Simulation summary

the third transition state in the aqueous cleavage of the Hf-O bond of Hf(OH)3-OHf(OH)3 (a cluster model of HfO2) by HF, no further explicit waters, etchant at 1 mol/L, a path on which the metal first binds the new group; at this point: Hf-O breaks
functional: ωB97M-V/SMD//B3LYP-D4
Hf-O Wiberg bond order (bond to the leaving group): 0.04
intrinsic atomic orbital charge on the central Hf: 1.89 e
intrinsic atomic orbital charge on the leaving O: -0.84 e

wurtzite aluminum nitride, Ta_Al defect, charge +1, spin 1/2, about Cs symmetry, nucleus: N with 3 Al at 1.89 to 1.90 Å and 1 Ta at 2.03 Å, 2.03 Å from the atom with the most spin
functional: r2SCAN on HSE06 geometries
remark: in a test radical the isotropic part was over 25% off the all-electron value
isotropic ¹⁴N hyperfine coupling a: 1.30 MHz
axial ¹⁴N hyperfine coupling b (A∥ = a + 2b): 2.66 MHz

a-In–Ga–Zn–O with cation ratio In:Ga:Zn = 3:2:1, O atom (bonded to 2 In and 1 Ga at 1.82 to 2.20 Å), undefected host, quenched structure no. 5
functional: r2SCAN with semicore states
remark: such values missed their lab check; a learned potential made the glass; the sign means little, as η is near 1
quadrupole coupling C_Q of ¹⁷O: 4.23 MHz

reaction Mo(PhEt)2* → Mo(PhEt)* + PhEt* on Mo(110) precovered with 9.1 CO per nm², 1.75 nm² cell, PhEt: ethylbenzene
functional: harmonic transition-state theory on rev-vdW-DF2
remark: this method missed its lab check on clean surfaces' barriers; the path may rise further; any barrier to entering the layer is left out; only an estimate, as no saddle converged; may be too fast, as any rise to the separated fragments isn't counted
log10 of the reaction probability per collision from the gas (300 °C, if the layer doesn't block it): 0.0

B1 magnesia, Co_Mg defect, charge 0, spin 3/2, about D2h symmetry, nucleus: Mg with 6 O at 2.09 to 2.10 Å, 4.21 Å from the atom with the most spin, mean of 6 alike
functional: DD-PBE0 on HSE06 geometries
remark: the isotropic part lacks core polarization
isotropic ²⁵Mg hyperfine coupling a: -0.49 MHz
axial ²⁵Mg hyperfine coupling b (A∥ = a + 2b): -0.10 MHz

m-hafnium dioxide, (Sn_Hf–Nᵢ) defect complex, charge +1, atom: O with 1 N at 1.46 Å, 2 Hf at 2.13 to 2.21 Å and 1 Sn at 2.38 Å, 1.5 Å from the defect
functional: r2SCAN ΔSCF
remark: such values missed their lab check
core-level O 1s binding-energy shift (relative to the same site in the perfect crystal): 2.34 eV
core-level O 1s binding-energy shift (relative to the mean over O's sites in the perfect crystal): 2.09 eV
initial-state part of the O 1s shift (relative to the same site in the perfect crystal): 2.40 eV
final-state (screening) part of the O 1s shift (relative to the same site in the perfect crystal): -0.06 eV

wet-etch step in which aqueous F⁻ with NH₄⁺ cleaves the Si-Si bond of SiH₂F-SiH₃ (cluster model of Si), 3 additional explicit water molecules, 1 M preassociated etchant, associative pathway
functional: r2SCAN-D4/SMD//B3LYP-D4
remark: this method missed its lab check
Gibbs energy of the reactant complex relative to the separated reactants (25 °C): 24.5 kJ/mol
Gibbs energy of the first intermediate relative to the separated reactants (adduct, 25 °C): 1.6 kJ/mol
Gibbs energy of the second transition state relative to the separated reactants (Si-O forms and Si-Si breaks, 25 °C): 66.5 kJ/mol
Gibbs energy of the second intermediate relative to the separated reactants (with the bond broken and a new group on the center, 25 °C): 51.3 kJ/mol
Gibbs energy of the third transition state relative to the separated reactants (2 H transfers, 25 °C): 48.7 kJ/mol
Gibbs energy of the product complex relative to the separated reactants (25 °C): -99.2 kJ/mol

Si2Cl6 adsorbed on Si-terminated NiSi2(111) precovered with 5.2 CH2CHCH2 per nm², 1.15 nm² cell
functional: rev-vdW-DF2
remark: the surface itself rearranges; the layer has a lower arrangement that the search missed; the search may have missed a lower arrangement of the layer
Cl-Si bond length within the adsorbate: 2.05 Å
Si-Si bond length within the adsorbate: 2.37 Å

4H-silicon carbide, (B_C–Mg_Si) defect complex, 4H polytype, charge -1, on the C site with 4 Si at 1.89 Å and the Si site with 4 C at 1.89 to 1.90 Å, atom: B with 3 Si at 1.91 to 1.92 Å and 1 Mg at 2.31 Å, part of the defect
functional: HSE06 ΔSCF on r2SCAN geometries
remark: such values missed their lab check, which had only other elements
core-level B 1s binding-energy shift (relative to B on Si's site at charge -1): -1.87 eV

wurtzite gallium(III) nitride, (Cd_Ga–F_N) defect complex, charge 0, spin 1/2, about C1 symmetry, nucleus: Cd with 3 N at 2.15 to 2.18 Å and 1 F at 2.36 Å, part of the defect, 3.13 Å from the atom with the most spin
functional: r2SCAN on HSE06 geometries
remark: this charge is never the stable one; the isotropic part lacks core polarization
isotropic ¹¹¹Cd hyperfine coupling a: -568 MHz
axial ¹¹¹Cd hyperfine coupling b (A∥ = a + 2b): -32.9 MHz

a-In–Ga–Zn–O with cation ratio In:Ga:Zn = 2:1:3, H atom (neighbours In at 1.74 Å (which has 4 O); nearest O at 2.39 and 2.64 Å) at an O vacancy holding two H (charge 0; as two H on metals; the missing O was bonded to 4 In; nearest metals In at 2.2 Å, In at 2.3 Å, In at 2.4 Å, In at 2.8 Å and Zn at 3.0 Å)
functional: LAK on r2SCAN geometries
remark: such values missed their lab check, which had only other elements; a learned potential made the glass
quadrupole coupling C_Q of ²H: 0.059 MHz
field-gradient asymmetry η: 0.02

hydroxylated α-Al2O3(0001), with 15.3 bridging OH per nm², reaction O-H* + Mn(EtCp)2 → O-Mn(EtCp)* + EtCpH (first ligand exchange), 1.37 nm² cell
functional: r2SCAN+rVV10
remark: not checked against measurements; the gas's spin state is unsure
adsorption energy before reaction (negative if bound): -1.52 eV
reaction energy (from the separated reactants to the separated products): -0.79 eV
reaction energy (from the separated reactants to the separated products, at the best site found): -0.87 eV
reaction energy (from the separated reactants to the adsorbed products, before desorption): -1.60 eV